{"formula": "In-Ga-Zn oxide (amorphous, 2:3:1 metal atomic ratio)", "case": "Ga atom (bonded to 4 O; 3.65 Å from the defect) at an O vacancy (charge 0; the missing O was bonded to 2 Ga and 1 Zn; nearest metals Ga at 1.5 Å, Zn at 1.8 Å, In at 2.5 Å, Ga at 3.0 Å and Zn at 3.2 Å)", "xc": "r2SCAN meta-GGA", "remark": "not checked against measurements; a learned potential made the glass; with the core hole its sign may differ", "initial-state Ga 1s core-level shift (CLS) from the mean Ga binding energy in the defect-free film [eV]": 0.10, "ΔEB(Ga 1s, initial state) with respect to the same site in the defect-free cell [eV]": -0.15}
{"formula": "non-crystalline In-Ga oxide of metal composition In:Ga = 1:2", "case": "Ga atom (neighbours O at 1.83, 1.87, 1.89 and 2.24 Å; H at 1.72 Å; nearest metal Ga at 2.85 Å; 1.72 Å from the defect) at an O vacancy holding one H (charge -1; as H on metal; the missing O was bonded to 1 In and 3 Ga; nearest metals Ga at 1.7 Å, Ga at 1.9 Å, Ga at 2.2 Å, In at 2.5 Å and Ga at 3.4 Å)", "xc": "r2SCAN meta-GGA", "remark": "not checked against measurements; a learned potential made the glass; it may ionize in a larger cell; metals trap two of the electrons, and in HSE06 such forms are almost never as stable as charge +1; without the cell's charged background, about 0.2 eV higher per unit of positive charge; with the core hole its sign may differ", "initial-state Ga 1s core-level shift (CLS) from the mean Ga binding energy in the defect-free film [eV]": 0.24, "ΔEB(Ga 1s, initial state) with respect to the same site in the defect-free cell [eV]": 0.47}
{"formula": "In-Ga-Zn oxide (amorphous, 1:4:1 metal atomic ratio)", "case": "Ga atom (bonded to 5 O; 3.68 Å from the defect) at interstitial H (charge -1; as H on metal; nearest metals Zn at 1.6 Å, Ga at 1.8 Å, Ga at 2.4 Å, Ga at 2.8 Å and Ga at 2.9 Å)", "xc": "r2SCAN meta-GGA", "remark": "not checked against measurements; a learned potential made the glass; usually not the lowest form at this charge; includes a lasting rearrangement of the glass; without the cell's charged background, about 0.2 eV higher per unit of positive charge; with the core hole its sign may differ", "initial-state Ga 1s core-level shift (CLS) from the mean Ga binding energy in the defect-free film [eV]": -0.10, "ΔEB(Ga 1s, initial state) with respect to the same site in the defect-free cell [eV]": 0.39}
{"formula": "non-crystalline In-Ga oxide of metal composition In:Ga = 1:1", "case": "Ga atom (bonded to 4 O; 3.32 Å from the defect) at an O vacancy holding two H (charge 0; as two H on metals; the missing O was bonded to 3 In and 1 Ga; nearest metals In at 1.9 Å, In at 2.1 Å, Ga at 2.4 Å, In at 2.5 Å and In at 3.9 Å)", "xc": "r2SCAN meta-GGA", "remark": "not checked against measurements; a learned potential made the glass; with the core hole its sign may differ", "initial-state Ga 1s core-level shift (CLS) from the mean Ga binding energy in the defect-free film [eV]": 0.20, "ΔEB(Ga 1s, initial state) with respect to the same site in the defect-free cell [eV]": 0.06}
{"formula": "amorphous In-Ga oxide (In:Ga = 1:5)", "case": "Ga atom (bonded to 4 O; 4.00 Å from the defect) at an O vacancy with one H 4.1 Å away (charge +1; as H on metal; the missing O was bonded to 3 Ga; the metals nearest to the vacant site are Ga at 2.2 Å, Ga at 2.6 Å, Ga at 2.9 Å, Ga at 3.1 Å and Ga at 3.1 Å)", "xc": "r2SCAN meta-GGA", "remark": "not checked against measurements; a learned potential made the glass; without the cell's charged background, about 0.2 eV higher per unit of positive charge; with the core hole its sign may differ", "initial-state Ga 1s core-level shift (CLS) from the mean Ga binding energy in the defect-free film [eV]": -0.01, "ΔEB(Ga 1s, initial state) with respect to the same site in the defect-free cell [eV]": 0.02}
{"formula": "In-Ga-Zn oxide (amorphous, 3:2:1 metal atomic ratio)", "case": "Ga atom (bonded to 4 O; 3.43 Å from the defect) at interstitial H (charge +1; as a hydroxyl; nearest metals In at 2.4 Å, In at 2.6 Å, Ga at 3.0 Å, In at 3.1 Å and In at 3.3 Å)", "xc": "r2SCAN meta-GGA", "remark": "not checked against measurements; a learned potential made the glass; without the cell's charged background, about 0.2 eV higher per unit of positive charge; with the core hole its sign may differ", "initial-state Ga 1s core-level shift (CLS) from the mean Ga binding energy in the defect-free film [eV]": 0.09, "ΔEB(Ga 1s, initial state) with respect to the same site in the defect-free cell [eV]": -0.06}
{"formula": "In-Ga-Zn oxide (amorphous, 1:3:2 metal atomic ratio)", "case": "Ga atom (bonded to 4 O; 3.27 Å from the defect) at an O vacancy (charge 0; the missing O was bonded to 3 Ga; nearest metals Ga at 1.6 Å, Ga at 2.5 Å, Zn at 2.6 Å, Ga at 2.6 Å and Ga at 3.3 Å)", "xc": "r2SCAN meta-GGA", "remark": "not checked against measurements; a learned potential made the glass; with the core hole its sign may differ", "initial-state Ga 1s core-level shift (CLS) from the mean Ga binding energy in the defect-free film [eV]": 0.16, "ΔEB(Ga 1s, initial state) with respect to the same site in the defect-free cell [eV]": -0.10}
{"formula": "amorphous Ga-Zn oxide (Ga:Zn = 5:1)", "case": "Ga atom (neighbours O at 1.83, 1.85 and 1.90 Å; H at 1.56 Å; nearest metal Ga at 2.94 Å; 1.56 Å from the defect) at an O vacancy holding one H (charge +1; as H on metal; the missing O was bonded to 2 Ga and 1 Zn; nearest metals Ga at 1.7 Å, Zn at 2.0 Å, Ga at 2.5 Å, Ga at 2.8 Å and Ga at 3.2 Å)", "xc": "r2SCAN meta-GGA", "remark": "not checked against measurements; a learned potential made the glass; without the cell's charged background, about 0.2 eV higher per unit of positive charge; with the core hole its sign may differ", "initial-state Ga 1s core-level shift (CLS) from the mean Ga binding energy in the defect-free film [eV]": 0.15, "ΔEB(Ga 1s, initial state) with respect to the same site in the defect-free cell [eV]": 0.28}
{"formula": "amorphous Ga2O3", "case": "Ga atom (bonded to 5 O; 2.50 Å from the defect) at an O vacancy with one H 3.0 Å away (charge -1; as H on metal; the missing O was bonded to 3 Ga; the metals nearest to the vacant site are Ga at 1.0 Å, Ga at 1.8 Å, Ga at 2.5 Å, Ga at 3.0 Å and Ga at 3.2 Å)", "xc": "r2SCAN meta-GGA", "remark": "not checked against measurements; a learned potential made the glass; metals trap two of the electrons; includes a lasting rearrangement of the glass; without the cell's charged background, about 0.2 eV higher per unit of positive charge; with the core hole its sign may differ", "initial-state Ga 1s core-level shift (CLS) from the mean Ga binding energy in the defect-free film [eV]": -0.47, "ΔEB(Ga 1s, initial state) with respect to the same site in the defect-free cell [eV]": -0.34}
{"formula": "non-crystalline Ga-Zn oxide of metal composition Ga:Zn = 1:1", "case": "Ga atom (bonded to 5 O; to 6 O without the defect; 3.50 Å from the defect) at interstitial H (charge -1; as a hydroxyl; nearest metals Zn at 2.2 Å, Zn at 2.5 Å, Ga at 2.7 Å, Ga at 2.8 Å and Ga at 3.0 Å)", "xc": "r2SCAN meta-GGA", "remark": "not checked against measurements; a learned potential made the glass; metals trap two of the electrons; without the cell's charged background, about 0.2 eV higher per unit of positive charge; with the core hole its sign may differ", "initial-state Ga 1s core-level shift (CLS) from the mean Ga binding energy in the defect-free film [eV]": 0.13, "ΔEB(Ga 1s, initial state) with respect to the same site in the defect-free cell [eV]": 0.09}
{"formula": "amorphous Ga-Zn oxide (Ga:Zn = 2:1)", "case": "Ga atom (with a share of the trapped electrons; neighbours O at 1.91, 1.92 and 1.94 Å; nearest metal Ga at 2.51 Å; 1.6 Å from the defect) at an O vacancy (charge 0; the missing O was bonded to 2 Ga and 1 Zn; nearest metals Ga at 1.5 Å, Ga at 1.6 Å, Zn at 3.3 Å, Ga at 3.3 Å and Ga at 3.5 Å)", "xc": "r2SCAN meta-GGA", "remark": "not checked against measurements; a learned potential made the glass; with the core hole its sign may differ", "initial-state Ga 1s core-level shift (CLS) from the mean Ga binding energy in the defect-free film [eV]": 0.05, "ΔEB(Ga 1s, initial state) with respect to the same site in the defect-free cell [eV]": 0.00}
{"formula": "InGaZnO4 in the amorphous phase", "case": "Ga atom (bonded to 4 O; 3.95 Å from the defect) at an O vacancy with one H 2.7 Å away (charge -1; as H on metal; the missing O was bonded to 1 In and 2 Zn; the metals nearest to the vacant site are Zn at 1.2 Å, Zn at 1.8 Å, In at 2.3 Å, Ga at 2.9 Å and Ga at 2.9 Å)", "xc": "r2SCAN meta-GGA", "remark": "not checked against measurements; a learned potential made the glass; metals trap two of the electrons, and in HSE06 such forms are almost never as stable as charge +1; without the cell's charged background, about 0.2 eV higher per unit of positive charge; with the core hole its sign may differ", "initial-state Ga 1s core-level shift (CLS) from the mean Ga binding energy in the defect-free film [eV]": 0.46, "ΔEB(Ga 1s, initial state) with respect to the same site in the defect-free cell [eV]": 0.07}
{"formula": "non-crystalline Ga-Zn oxide of metal composition Ga:Zn = 1:5", "case": "Ga atom (bonded to 4 O; 2.61 Å from the defect) at an O vacancy (charge +2; the missing O was bonded to 1 Ga and 3 Zn; nearest metals Zn at 2.0 Å, Zn at 2.4 Å, Zn at 2.6 Å, Ga at 2.6 Å and Zn at 3.0 Å)", "xc": "r2SCAN meta-GGA", "remark": "not checked against measurements; a learned potential made the glass; without the cell's charged background, about 0.2 eV higher per unit of positive charge; with the core hole its sign may differ", "initial-state Ga 1s core-level shift (CLS) from the mean Ga binding energy in the defect-free film [eV]": -0.16, "ΔEB(Ga 1s, initial state) with respect to the same site in the defect-free cell [eV]": -0.12}